Calculated properties

Crystal  Case  Method  Remark  Result
a free-standing (110) film of 4 cation layers cut from tetragonal (P42/nmc) ZrO2  indexed on a 3.6 × 3.6 × 5.2 Å cell, with 2 H2O taken up on each face per 26 Å² cell  one-shot HSE06 on r2SCAN+rVV10 orbitals and geometries  this method missed its lab check; sensitive to the arrangement of H; the k-mesh can miss a band edge  ionization energy from the bulk VBM averaged over both surfaces 6.70 eV
a free-standing (110) film of 8 cation layers cut from polar orthorhombic (Pca21) HfO2  polar axis c, with 1 × (O replaced by 2 Cl) on each face per 36 Å² cell  r2SCAN+rVV10  not checked against measurements; the k-mesh can miss a band edge  energy from the valence band maximum to the vacuum level (average of both surfaces) 8.35 eV; mean of the top- and bottom-surface EAs 3.98 eV; computed E_gap (counting any surface states) 4.37 eV
freestanding (110)-oriented tetragonal Hf0.5Zr0.5O2 (P42/nmc) thin film with a thickness of 6 cation layers  3.6 × 3.6 × 5.2 Å cell setting, Hf/Zr ordered in alternate layers, 1 excess O bound as peroxide per 26 Å² of each surface  one-shot HSE06 on r2SCAN+rVV10 orbitals and geometries  not checked against measurements; it may have no barrier to the lower form; only metastable; the k-mesh can miss a band edge  ionization energy of the surface with the higher vacuum level 8.20 eV; surface ionization potential on the side where the vacuum level lies lower 8.12 eV; EA (higher-vacuum-level surface) 2.86 eV; E_EA on the low-vacuum-level side of the slab 2.78 eV; computed E_gap (counting any surface states) 5.35 eV